| Compound | System | Functional | Remark | in-plane IR intensity per cell (x + y) [km/mol] |
|---|---|---|---|---|
| amorphous SiO2 slab bearing 4.1 OH per square nanometer of surface | band of the C-C stretch of CH3 bonded to C (mixed with the N-C stretch of CH2 bonded to C and N; the lower in wavenumber of 2 such; one mode per cell) at the reacting site after the step (O)2Hf(NEtMe)2* + H2O → (O)2Hf(NEtMe)(OH)* + HNEtMe (earlier: Hf(NEtMe)4 binds at O-H and loses NEtMe as HNEtMe, then the grafted group loses NEtMe as HNEtMe to another O-H), 1.5 nm² cell | PBEsol | not checked against measurements; one small patch, and a learned potential made the glass; the product may have lower forms; rough, from few k-points | 21 |